Computed values

formula & system & functional & remark & result \\
\hline
Si3Ge (P-4m2) doped with arsenic to 1.9×10²⁰ cm⁻³ (1.56% of the germanium sites) & chemically ordered alloy, periodic neutral impurities, r2SCAN lattice of the undoped host, spin-orbit coupling neglected & r²SCAN & not checked against measurements & impurity potential seen by electrons 0.20 eV from EC at a crystal momentum transfer of 0.40 Å⁻¹ (rms matrix element × V_cell) 60 eV Å³ \\
SnO2 (space group P42/mnm) with 2.08% of the Sn atoms replaced by Nb (5.7×10²⁰ cm⁻³) & without spin-orbit coupling, periodic arrangement of neutral dopant atoms, undoped bulk r2SCAN cell dimensions & LAK on r2SCAN geometries & not checked against measurements; dopant states pin the Fermi level, so the carrier count is an estimate & impurity potential seen by electrons 1.07 eV from EC at a crystal momentum transfer of 0.57 Å⁻¹ (rms matrix element × V_cell) 53 eV Å³ \\
R3m InGaZnO4 with Sn substituted for 6.25% of the Ga atoms (7.7×10²⁰ cm⁻³) & Ga and Zn ordered into separate layers, periodic impurities in the neutral charge state, lattice vectors from r2SCAN before doping, SOC off & TASK on r2SCAN geometries & not checked against measurements & impurity potential seen by electrons 1.09 eV from EC at a crystal momentum transfer of 0.60 Å⁻¹ (rms matrix element × V_cell) 190 eV Å³ \\
β-phase Ga2O3 (C2/m) at a doping level of 1.6×10²¹ cm⁻³ (Ta substituting for 4.17% of the Ga atoms) & charge-neutral periodic doping, site bonded to 6 oxygen atoms, cell fixed to the undoped r2SCAN lattice, no spin-orbit interaction & LAK on r2SCAN geometries & not checked against measurements & impurity potential seen by electrons 1.21 eV from EC at a crystal momentum transfer of 0.67 Å⁻¹ (rms matrix element × V_cell) 19 eV Å³ \\
selenium-doped InAs (F-43m) with a dopant concentration of 5.6×10²⁰ atoms/cm³ (3.12% of the arsenic replaced) & ordered neutral dopants, r2SCAN+rVV10 lattice parameters of the pristine host, spin-orbit coupling neglected & HSE06 on r2SCAN geometries & not checked against measurements & impurity potential seen by electrons 1.27 eV from EC at a crystal momentum transfer of 0.90 Å⁻¹ (rms matrix element × V_cell) 51 eV Å³ \\
SnO2 (space group P42/mnm) with 1.04% of the O atoms replaced by H (5.7×10²⁰ cm⁻³) & without spin-orbit coupling, periodic arrangement of neutral dopant atoms, undoped bulk r2SCAN cell dimensions & TASK on r2SCAN geometries & not checked against measurements & impurity potential seen by electrons 1.07 eV from EC at a crystal momentum transfer of 0.57 Å⁻¹ (rms matrix element × V_cell) 220 eV Å³ \\
phosphorus-doped SnO2 (space group P42/mnm) with 4.17% of the tin substituted (1.1×10²¹ dopant atoms/cm³) & without spin-orbit coupling, periodic arrangement of neutral dopant atoms, undoped bulk r2SCAN cell dimensions & TASK on r2SCAN geometries & not checked against measurements & impurity potential seen by electrons 1.50 eV from EC at a crystal momentum transfer of 0.65 Å⁻¹ (rms matrix element × V_cell) 2 eV Å³ \\
Te-doped InAs (F-43m, 6.25% of As sites substituted, 1.1×10²¹ cm⁻³) & ordered neutral dopants, r2SCAN+rVV10 lattice parameters of the pristine host, spin-orbit coupling neglected & TASK on r2SCAN geometries & not checked against measurements & impurity potential seen by electrons 1.19 eV from EC at a crystal momentum transfer of 1.03 Å⁻¹ (rms matrix element × V_cell) 19 eV Å³ \\
GaAs (F-43m) with S on 3.12% of the As sites (6.9×10²⁰ cm⁻³) & periodic array of neutral dopants, at the undoped r2SCAN lattice, no spin-orbit coupling & TASK on r2SCAN geometries & not checked against measurements & impurity potential seen by electrons 0.42 eV from EC at a crystal momentum transfer of 0.96 Å⁻¹ (rms matrix element × V_cell) 100 eV Å³ \\
B-doped InAs (F-43m, 6.25% of In sites substituted, 1.1×10²¹ cm⁻³) & ordered neutral dopants, r2SCAN+rVV10 lattice parameters of the pristine host, spin-orbit coupling neglected & LAK on r2SCAN geometries & not checked against measurements & impurity potential seen by electrons 1.19 eV from EC at a crystal momentum transfer of 1.03 Å⁻¹ (rms matrix element × V_cell) 60 eV Å³ \\
R3m InGaZnO4 with Al substituted for 6.25% of the Ga atoms (7.7×10²⁰ cm⁻³) & Ga and Zn ordered into separate layers, periodic impurities in the neutral charge state, lattice vectors from r2SCAN before doping, SOC off & r²SCAN & not checked against measurements & impurity potential seen by electrons 1.09 eV from EC at a crystal momentum transfer of 0.60 Å⁻¹ (rms matrix element × V_cell) 34 eV Å³ \\
silicon-doped R3m InGaZnO4 with a dopant concentration of 3.1×10²¹ cm⁻³ (25% of the indium sites) & Ga and Zn ordered into separate layers, periodic impurities in the neutral charge state, lattice vectors from r2SCAN before doping, SOC off & TASK on r2SCAN geometries & not checked against measurements & impurity potential seen by electrons 2.69 eV from EC at a crystal momentum transfer of 1.12 Å⁻¹ (rms matrix element × V_cell) 18 eV Å³ \\